First-principles data

C replacing Si at the (211) twin in C11b-structured WSi<sub>2</sub> (area per solute atom of 0.85 nm²) was studied in r2SCAN meta-GGA (remark: not checked against measurements), where its solute segregation energy to the energetically preferred site from a substitutional site in bulk WSi<sub>2</sub> (negative if bound) equals -1.85 eV.